First-principles data

monoclinic VTa3Sr4O12 (space group No. 12), (112)-oriented surface / r2SCAN meta-GGA / surface energy: 1.21 J/m2
Ca2Ta2O7 (space group Fd-3m), (100) surface / r2SCAN meta-GGA / surface energy: 1.66 J/m2
trigonal SnIn2 (space group No. 164), (10-11)-oriented surface / r2SCAN+rVV10 / surface energy: 0.52 J/m2
rhombohedral Th3O4S (space group No. 166), (10-17)-oriented surface / r2SCAN+rVV10 (remark: may be polar) / surface energy: 1.31 J/m2
hexagonal SnGaNaP2 (space group No. 186), (10-10)-oriented surface / r2SCAN+rVV10 / surface energy: 0.95 J/m2
hexagonal RhNbGe (space group No. 189), (20-21)-oriented surface / r2SCAN+rVV10 / surface energy: 2.22 J/m2
triclinic TaZr2ScO8 (space group No. 2), (21-1)-oriented surface / r2SCAN meta-GGA / surface energy: 1.12 J/m2
hexagonal Sc7B8O3 (space group No. 187), (0001)-oriented surface / r2SCAN meta-GGA / surface energy: 1.70 J/m2
HfTeSe (space group P63mc), (0001) surface / r2SCAN+rVV10 / surface energy: 0.15 J/m2
rhombohedral TiAlN2 (space group No. 166), (10-14)-oriented surface / r2SCAN meta-GGA / surface energy: 1.51 J/m2
rhombohedral WYN3 (space group No. 161), (11-26)-oriented surface / r2SCAN meta-GGA / surface energy: 1.68 J/m2
α-PbO2-type SnO2 (space group Pbcn), (010) surface / r2SCAN meta-GGA / surface energy: 1.64 J/m2
cubic Al4Ag12Mg13Ge16 (space group No. 217), (211)-oriented surface / DFT (PBEsol) (remark: perhaps lowered by a distortion) / surface energy: 0.59 J/m2
Li2Pd2H3 (space group Cmmm), (131) surface / r2SCAN meta-GGA / surface energy: 0.70 J/m2
hexagonal Nb3AlO6 (space group No. 182), (0001)-oriented surface / r2SCAN meta-GGA (remark: may be polar) / surface energy: 1.69 J/m2
sulvanite VCu3S4 (space group No. 215), (311)-oriented surface / r2SCAN+rVV10 (remark: may be polar) / surface energy: 0.84 J/m2
triclinic VNbO2Cl4 (space group No. 1), (10-1)-oriented surface / r2SCAN meta-GGA (remark: perhaps lowered by a distortion) / surface energy: 0.36 J/m2
tetragonal TcNb3TiHf (space group No. 99), (103)-oriented surface / DFT (PBEsol) / surface energy: 2.29 J/m2
tetragonal GaScZnS4 (space group No. 82), (001)-oriented surface / r2SCAN meta-GGA / surface energy: 0.53 J/m2
hexagonal AlBe4Hf4Ge3 (space group No. 187), (20-21)-oriented surface / DFT (PBEsol) / surface energy: 1.98 J/m2
tetragonal Be4PtCo3 (space group No. 123), (001)-oriented surface / r2SCAN meta-GGA / surface energy: 2.37 J/m2
monoclinic NOPF6 (space group No. 4), (001)-oriented surface / r2SCAN+rVV10 / surface energy: 0.15 J/m2
orthorhombic MoTi2Si (space group No. 40), (131)-oriented surface / r2SCAN meta-GGA / surface energy: 2.16 J/m2
PtSnO4 (space group P21212), (110) surface / r2SCAN meta-GGA / surface energy: 1.48 J/m2